First-principles data

RPBE on rescaled rev-vdW-DF2 geometries run on subsurface H_i beneath Ni/Si-terminated NiSi(010), axes b < a < c, weakest-bound atom of a 10.4 H atoms/nm² adlayer (6 per cell), rest left on the surface, most stable site 2.15–4.3 Å below the surface (remark: the same calculation in rev-vdW-DF2 missed its lab check on pure metals) finished: ΔE vs. H(ads) = 0.94 eV